Compound  Symmetry  Functional  net magnetization [Bohr magnetons per atom]
hexagonal MgB₂  -  r²SCAN  0.00
Ba₂NBr  R3̄m, no. 166  r²SCAN  0.00
CeCrN2  P21/c  r²SCAN  0.00
Ti2Pd3  Cmcm  r²SCAN  0.00
K₂PbF₄  Pbam, no. 55  r²SCAN  0.00
Al2SiO5  Pnnm  r²SCAN  0.00
Ni₄Pd  I4/mmm, no. 139  r²SCAN  0.65
Hf₃BN₂  Immm, no. 71  r²SCAN  0.00
Zr₃Cu₃O  Fd3̄m, no. 227  r²SCAN  0.00
LaCuNb₂O₇  I4̄m2, no. 119  r²SCAN  0.00
Ag₂CdSiTeS₃  Cm, no. 8  HSE  0.00
In₂Ga₄O₉  P1̄, no. 2  r²SCAN  0.00